Simulation summary

r2SCAN50 predicts that YSc2In3Se6 (C2/m, #12) has an energy relative to the composition-weighted average of ScInSe2 and YInSe2 in their R-3m forms of 5.700 meV per atom.